Computed values

| Compound | Space group | Method | Result |
|---|---|---|---|
| Ba2TbO3Cl | P4/nmm | r2SCAN | density-of-states mass of conduction electrons 0.89 m0; effective density of states for electrons at T = 300 K 2.1e+19 cm^-3; energy difference between the first and second conduction bands 0.47 eV; m_h 1.5 m0; m_dh* 3.6 m0; hole effective density of states (Nv) at 300 K 1.7e+20 cm^-3 |
| Ti3Ba2S8 | C2/m | r2SCAN+rVV10 | density-of-states mass of conduction electrons 2.6 m0; effective density of states for electrons at T = 300 K 1e+20 cm^-3; energy difference between the first and second conduction bands 0.26 eV; m_h 0.86 m0; m_dh* 2.2 m0; hole effective density of states (Nv) at 300 K 7.9e+19 cm^-3 |
| Os2Y5O12 | C2/m | r2SCAN | density-of-states mass of conduction electrons 7.5 m0; effective density of states for electrons at T = 300 K 5.2e+20 cm^-3; CB1–CB2 separation within the CBM spin channel 0.36 eV; m_h 19 m0; m_dh* 15 m0; hole effective density of states (Nv) at 300 K 1.5e+21 cm^-3 |
| Ni2Hg2OF6 | Fd-3m | r2SCAN+U | density-of-states mass of conduction electrons 0.43 m0; effective density of states for electrons at T = 300 K 7e+18 cm^-3; CB1–CB2 separation within the CBM spin channel 3.24 eV; m_h 2.1 m0; m_dh* 2.2 m0; hole effective density of states (Nv) at 300 K 8e+19 cm^-3 |
| FrK2F3 | P-3m1 | r2SCAN | density-of-states mass of conduction electrons 0.44 m0; effective density of states for electrons at T = 300 K 7.4e+18 cm^-3; energy difference between the first and second conduction bands 1.26 eV; m_h 20 m0; m_dh* 22 m0; hole effective density of states (Nv) at 300 K 2.6e+21 cm^-3 |
| Ba2TeS | P63/mmc | r2SCAN+rVV10 | density-of-states mass of conduction electrons 1.2 m0; effective density of states for electrons at T = 300 K 3.4e+19 cm^-3; energy difference between the first and second conduction bands 0.34 eV; m_h 0.99 m0; m_dh* 1.5 m0; hole effective density of states (Nv) at 300 K 4.6e+19 cm^-3 |
| SrMnC2O6 | R-3 | r2SCAN+U | density-of-states mass of conduction electrons 1.5 m0; effective density of states for electrons at T = 300 K 4.4e+19 cm^-3; CB1–CB2 separation within the CBM spin channel 0.34 eV; m_h 16 m0; m_dh* 19 m0; hole effective density of states (Nv) at 300 K 2e+21 cm^-3 |
| HfFeBi2O6 | P21/c | r2SCAN+U | density-of-states mass of conduction electrons 2.5 m0; effective density of states for electrons at T = 300 K 9.8e+19 cm^-3; CB1–CB2 separation within the CBM spin channel 0.00 eV; m_dh* 24 m0; hole effective density of states (Nv) at 300 K 2.9e+21 cm^-3; energy separation to the next valence band of the same spin 0.00 eV |
| Li2RbTeCl | I4mm | r2SCAN+rVV10 | density-of-states mass of conduction electrons 0.44 m0; effective density of states for electrons at T = 300 K 7.4e+18 cm^-3; energy difference between the first and second conduction bands 1.55 eV; m_h 1.1 m0; m_dh* 6.6 m0; hole effective density of states (Nv) at 300 K 4.2e+20 cm^-3 |
| ZnTbB5O10 | P21/c | r2SCAN | density-of-states mass of conduction electrons 0.69 m0; effective density of states for electrons at T = 300 K 1.4e+19 cm^-3; energy difference between the first and second conduction bands 0.76 eV; m_h 9.2 m0; m_dh* 16 m0; hole effective density of states (Nv) at 300 K 1.6e+21 cm^-3 |
| C4H6ON2S2 | P-1 | r2SCAN+rVV10 | density-of-states mass of conduction electrons 3.1 m0; effective density of states for electrons at T = 300 K 1.4e+20 cm^-3; energy difference between the first and second conduction bands 0.18 eV; m_h 3.5 m0; m_dh* 4.6 m0; hole effective density of states (Nv) at 300 K 2.5e+20 cm^-3 |
| K3SeF | Pm-3m | r2SCAN+rVV10 | density-of-states mass of conduction electrons 0.32 m0; effective density of states for electrons at T = 300 K 4.5e+18 cm^-3; energy difference between the first and second conduction bands 1.16 eV; m_h 1.7 m0; m_dh* 4.1 m0; hole effective density of states (Nv) at 300 K 2.1e+20 cm^-3 |
| Rh2O3 | Pbca | r2SCAN | density-of-states mass of conduction electrons 2.3 m0; effective density of states for electrons at T = 300 K 8.6e+19 cm^-3; energy difference between the first and second conduction bands 0.00 eV; m_h 4.6 m0; m_dh* 6.2 m0; hole effective density of states (Nv) at 300 K 3.9e+20 cm^-3 |
| NdS2 | P21/c | r2SCAN | density-of-states mass of conduction electrons 0.39 m0; effective density of states for electrons at T = 300 K 6.2e+18 cm^-3; energy difference between the first and second conduction bands 1.39 eV; m_h 0.45 m0; m_dh* 1.8 m0; hole effective density of states (Nv) at 300 K 6e+19 cm^-3 |
| CuIn2GeO6 | P1 | r2SCAN | density-of-states mass of conduction electrons 17 m0; effective density of states for electrons at T = 300 K 1.8e+21 cm^-3; CB1–CB2 separation within the CBM spin channel 0.50 eV; m_h 9.9 m0; m_dh* 8.3 m0; hole effective density of states (Nv) at 300 K 6e+20 cm^-3 |
| PbK2RbF8 | P2/m | r2SCAN | density-of-states mass of conduction electrons 26 m0; effective density of states for electrons at T = 300 K 3.4e+21 cm^-3; CB1–CB2 separation within the CBM spin channel 2.06 eV; m_dh* 22 m0; hole effective density of states (Nv) at 300 K 2.5e+21 cm^-3; energy separation to the next valence band of the same spin 0.04 eV |